Compound & Case & Theory & Remark & Co impurity moment [μB] \\
\hline
Co solute at the (10$\bar{1}$3)[1$\bar{2}$10] STGB in hcp Ru & substitutional at Ru site, 1.5 solute atoms/nm² & DFT (LDA) & the functionals differ on the solute's moment & 0.00 \\